c-BN, Mg interstitial (Mg_i), q = +2, defect density 1×10²⁰ cm⁻³, without phonon-carrier scattering by r2SCAN + T-matrix and Boltzmann transport (remark: this method missed its lab check on dopants that give free carriers; the defect's scattering is probably a little low) -> average phonon-defect scattering rate at 3 THz 1.1 ns⁻¹, average phonon-defect scattering rate at 4 THz 4.1 ns⁻¹, average phonon-defect scattering rate at 6 THz 37 ns⁻¹, average phonon-defect scattering rate at 8 THz 290 ns⁻¹, average phonon-defect scattering rate at 12 THz 340 ns⁻¹, average phonon-defect scattering rate at 16 THz 160 ns⁻¹
thermally activated (plasma-free) ALD of Mo3Si on Mo3Si(110) with Si termination, half-cycles in the order MoI4, SiH3CH3, doses: 10 Pa for 2 s then 100 Pa for 10 s, with 5 s purges by a mean-field microkinetic model on optB88-vdW//rev-vdW-DF2 (worse than guessing on published processes) (remark: this model missed its lab check; growth from the precursor alone may be false; saturation is unsure, as dense layers rebuild the surface; self-limited growth, off the film's composition, with solid C favoured) -> net per-cycle Mo growth at 100 °C 4.3 atoms/nm², net per-cycle Si growth at 100 °C 0.0080 atoms/nm²
electron-impact fragmentation of IrCl3(NH2) gas into the cation IrCl2(NH2)⁺ and the atomic anion Cl⁻ by CCSD(T)//ωB97X-D3(BJ) (remark: not checked against measurements) -> thermodynamic threshold (T = 0 K) 7.42 eV
CH3CH2CH(ads) → CH3CH2C(ads) + H(ads) on the Ru(10-15) surface by RPBE//rev-vdW-DF2 (remark: not checked against measurements) -> reaction energy relative to isolated adsorbed species, without coadsorbate interactions -0.32 eV
a free-standing (101) film of 6 cation layers cut from polar orthorhombic (Pca21) ZrO2, polar axis c, bare by r2SCAN+rVV10 (remark: not checked against measurements; it may have no barrier to the lower form; only metastable) -> interlayer separation Δz between cation planes 1 and 2 (plane 1 at the positive polar surface) 1.381 Å, interlayer separation Δz between cation planes 2 and 3 (plane 1 at the positive polar surface) 2.046 Å, interlayer separation Δz between cation planes 3 and 4 (plane 1 at the positive polar surface) 1.761 Å, interlayer separation Δz between cation planes 4 and 5 (plane 1 at the positive polar surface) 1.948 Å, interlayer separation Δz between cation planes 5 and 6 (plane 1 at the positive polar surface) 1.614 Å
freestanding SnO2 thin film with (110) surfaces and 6 cation layers derived from the orthorhombic α-PbO2-type structure (Pbcn), 4.7 x 5.7 x 5.2 Å reference cell for hkl, uncovered surfaces by one-shot HSE06 on r2SCAN+rVV10 orbitals and geometries (remark: not checked against measurements) -> E_surf (mean of both faces) 1.40 J/m2, relative energy with respect to the bulk rutile phase (P42/mnm) 343.0 meV per cation, E_rel of the parent bulk (ref. bulk rutile, P42/mnm) 59.5 meV per cation
reaction Rh(acac)(cod)* → Rh(cod)* + acac* on Rh(111), acac: acetylacetonate, cod: 1,5-cyclooctadiene by rev-vdW-DF2 (remark: this method puts whole depositions too far uphill) -> reaction energy relative to isolated adsorbed species, without coadsorbate interactions 0.01 eV
single W adatom on Ta(110) covered by one pseudomorphic Ti layer by GGA-PBEsol (remark: the program warned about an electronic state; the added element's arrangement is assumed) -> nearest-neighbor Ti distance at the saddle point of the minimum-barrier hop 2.33 Å, adatom z coordinate at the saddle point of the easiest hop, with the clean surface's topmost atom at z = 0 1.70 Å, Bader partial charge at the lowest-barrier hop's transition state -1.00 e, unsigned Hirshfeld spin moment of the adatom in the transition state for the easiest hop 0.46 Bohr magnetons
SiF2 on Ni/Si-terminated NiSi(111) by RPBE//rev-vdW-DF2 (remark: the same calculation in rev-vdW-DF2 missed its lab check; some starts fell apart, so it may be short-lived) -> E_ads (negative if bound) -1.73 eV, formation energy (gas-phase references: HF, SiH4, H2) -2.61 eV
indium zinc oxide (amorphous, 1 In per 1 Zn), O atom (bonded to 4 Zn; 2.60 Å from the defect) at an O vacancy holding two H (charge 0; as two H on metals; the missing O was bonded to 3 In and 1 Zn; nearest metals Zn at 1.9 Å, In at 2.1 Å, In at 2.2 Å, In at 2.7 Å and Zn at 3.2 Å) by r²SCAN (remark: such values missed their lab check; a learned potential made the glass) -> ¹⁷O quadrupolar coupling constant C_Q 2.16 MHz, asymmetry ηQ of the quadrupole coupling tensor 0.51
Ti in P63/mmc, Ag diffusion via vacancies, on the Ti sublattice, in a pair with one Ti vacancy by PBEsol on r2SCAN geometries (remark: the same calculation in r2SCAN missed its lab check on differences between solutes) -> activation energy for diffusion including vacancy formation, thermal equilibrium vacancies 2.81 eV, activation energy of diffusion at a fixed vacancy concentration 0.60 eV
amorphous ZrO2 on an amorphous Al2O3 substrate, model's 2 O atoms bonded to two Al and two Zr in the amorphous ZrO2 in a stack by PBEsol on HSE06 geometries (remark: atoms' shifts narrowly missed their lab check; one small model of the interface) -> ⟨ΔEB⟩ of O 1s (initial state, zero at the mean line inside the amorphous ZrO2) 0.56 eV, min. initial-state O 1s CLS (vs. a-ZrO2 interior average) 0.48 eV, max. initial-state O 1s BE shift (vs. mean BE inside the a-ZrO2) 0.64 eV